First-principles data

La2Os2I in P-3m1; r²SCAN+rVV10; enthalpy of formation: -0.55 eV/atom
Na5Fe2O8 in Cmm2; r²SCAN+U; magnetic moment: 0.00 Bohr magnetons per atom
BaHgO2 in R-3m; r2SCAN; magnetic moment: 0.00 Bohr magnetons per atom
Tl2Ba3Se4 in P-3m1; r²SCAN+rVV10; magnetic moment: 0.00 Bohr magnetons per atom